Simulation summary

r²SCAN gives Ta7Fe6 (R-3m) a cell volume per atom of 15 Å^3/atom. r²SCAN predicts that SrHo$_{2}$PdO$_{5}$ (P4/mbm, #127) has a cell volume per atom of 13 Å^3/atom.